At the DFT-r2SCAN level, the Cu_i defect in rhombohedral Zr3NbC4 (R-3m) shows a binding energy of an extra copper atom to the host lattice of -3.95 eV, a ΔV on adding one Cu atom of 17.3 Å^3 and a change in total magnetic moment of the cell on adding one Cu atom of 0.00 μ_B.
At the DFT-r2SCAN level, interstitial Cu in Pd6B (C2/c) shows a binding energy of an extra copper atom to the host lattice of -2.17 eV, a ΔV on adding one Cu atom of 18.9 Å^3 and a change in total magnetic moment of the cell on adding one Cu atom of 0.00 μ_B.
At the r2SCAN+rVV10 level, interstitial Cu in MgHg4Te5 (I-4m2) (remark: may include the filling of a band) shows a binding energy of an extra copper atom to the host lattice of -1.24 eV.
According to r2SCAN+rVV10, the Cu_i defect in rhombohedral Zn4TeSe3 (R3m) has a binding energy of an extra copper atom to the host lattice of -2.54 eV, a ΔV on adding one Cu atom of 18.1 Å^3 and a change in total magnetic moment of the cell on adding one Cu atom of 0.00 μ_B.
According to r2SCAN+rVV10, the Cu_i defect in monoclinic Cd2Zn2Te3Se (C2) (remark: may include the filling of a band) has a binding energy of an extra copper atom to the host lattice of -2.32 eV.
According to r2SCAN+rVV10, the Cu_i defect in trigonal InSnSb (P3m1) has a binding energy of an extra copper atom to the host lattice of -0.43 eV, a ΔV on adding one Cu atom of 5.7 Å^3 and a change in total magnetic moment of the cell on adding one Cu atom of 0.00 μ_B.
According to r2SCAN+rVV10, the Cu_i defect in orthorhombic MgHg2Se3 (Imm2) (remark: may include the filling of a band) has a binding energy of an extra copper atom to the host lattice of -1.27 eV.
At the DFT-r2SCAN level, interstitial Cu in V4SiC2 (Cmcm) shows a binding energy of an extra copper atom to the host lattice of -4.01 eV, a ΔV on adding one Cu atom of 15.6 Å^3 and a change in total magnetic moment of the cell on adding one Cu atom of 0.00 μ_B.
According to DFT-r2SCAN, the Cu_i defect in rhombohedral GaAl3O6 (R-3) (remark: may include the filling of a band) has a binding energy of an extra copper atom to the host lattice of -7.91 eV.
According to DFT-r2SCAN, the Cu_i defect in triclinic Zr7N8 (P-1) has a binding energy of an extra copper atom to the host lattice of -1.09 eV, a ΔV on adding one Cu atom of 1.8 Å^3 and a change in total magnetic moment of the cell on adding one Cu atom of 0.00 μ_B.
According to r2SCAN+rVV10, the Cu_i defect in wurtzite MgTe (remark: may include the filling of a band) has a binding energy of an extra copper atom to the host lattice of -2.49 eV.
At the DFT-r2SCAN level, the Cu_i defect in rhombohedral Zr3TiN4 (R-3m) shows a binding energy of an extra copper atom to the host lattice of -5.44 eV, a ΔV on adding one Cu atom of 17.1 Å^3 and a change in total magnetic moment of the cell on adding one Cu atom of 0.00 μ_B.